First-principles data

1. cubic GeTe(100) with an orthorhombic Ti9Se2(010) overlayer: r2SCAN+rVV10 with HSE06 band edges (remark: this method failed a lab check: a barrier's change between two metals on one substrate) Ec − EF at the interface 0.19 eV, EF − Ev at the interface 0.09 eV